BaMoS$_{4}$ (I4$_{1}$/a), (001) slab, 12.2 Å film by r2SCAN => valence band maximum below the vacuum level 6.1 eV
B8 magnesium telluride, (10-10) slab, 7.2 Å film by r2SCAN => electron affinity (EA) 3.9 eV
Bi$_{2}$Te$_{2}$Se (R-3m), atomically thin sheet, 2 layers by PBE+D3(BJ) => electron affinity (EA) 4.6 eV
ordered In$_{0.75}$Ga$_{0.25}$Te$_{0.5}$Se$_{0.5}$ (Cm), atomically thin sheet, 1 layer by PBE0@PBE (remark: doubtful) => valence band maximum below the vacuum level 6.4 eV
In2Ga2SSe3 (P3m1) by vdW-DF-cx => calculated widest gap in the density of states around E$_{F}$ 0.568 eV, calculated HOMO-LUMO energy gap ΔE$_{HL}$ 0.568 eV
In$_{6}$PAs$_{5}$ (P3m1), neutral As vacancy defect (Vac$_{As}$) (site 4 of 5), 36-atom cell by HSE06 (remark: doubtful) => total spin moment per cell 0.995 μ_B
L12 FePd3 (Pm-3m), (111) surface, 6.7 Å film by PBE => calculated band-gap energy 0.0 eV; vs lab value: bulk FePd3 (Pm-3m): band gap 0 eV (a metal, no gap)
2H-tin disulfide (P-3m1), atomically thin sheet, 3 layers by rev-vdW-DF2 => electron affinity (EA) 5.4 eV; vs lab value: SnS2 (P-3m1): electron affinity 4.16 eV (single crystal, 300 K, slight surface contamination, possible band bending, XPS and IPES)
ordered In$_{0.2}$Al$_{0.8}$P$_{0.6}$As$_{0.4}$ (Cm), neutral P vacancy defect (Vac$_{P}$) (site 3 of 3), 30-atom cell by PBE => calculated widest gap in the density of states around E$_{F}$ 0.505 eV, calculated HOMO-LUMO energy gap ΔE$_{HL}$ 0.000 eV
Na$_{2}$CdSnS$_{4}$ (I-42m) by PBE+D3(BJ) (remark: doubtful: it includes the strain energy of another functional's geometry) => enthalpy of formation -0.9 eV/atom
HfNbCN (P3m1) by SevenNet-l3i5 (machine-learned potential) => elastic tensor component C$_{44}$ 125.3 GPa
scandium chloride (R-3), S at the Cl position (S$_{Cl}$), under +1.5% of biaxial strain in the (0001) plane, 1 in 24 by r2SCANh (remark: doubtful) => calculated widest gap in the density of states around E$_{F}$ 2.207 eV